[DD-RSH-CAM] Ag4Rb2S3 (C2/m, #12), vacant sulfur site, site 4i at 0.03 0 0.77 (remark: further charges may be stable): trap level Et − Ev (2+/+) = 0.75 eV, trap depth Ec − Et (2+/+) = 0.64 eV, trap level Et − Ev (+/0) = 0.78 eV, trap depth Ec − Et (+/0) = 0.62 eV
[DD-RSH-CAM] antiferrodistortive TiSrO3, niobium substituting for titanium (remark: further charges may be stable; By its imaginary polar vibration the perfect crystal would distort at 0 K, and these numbers are for the undistorted form): trap level Et − Ev (+/0) = 4.31 eV, trap depth Ec − Et (+/0) = 0.00 eV
[HSE06] SnBi12O20 (I23, #197), oxygen self-interstitial: trap level Et − Ev (2+/0) = 0.89 eV, trap depth Ec − Et (2+/0) = 2.62 eV, trap level Et − Ev (0/2-) = 1.64 eV, trap depth Ec − Et (0/2-) = 1.88 eV
[HSE06] Pb4O(BO3)(PO4) (P21/c), B vacancy: trap level Et − Ev (+/3-) = 1.50 eV, trap depth Ec − Et (+/3-) = 2.42 eV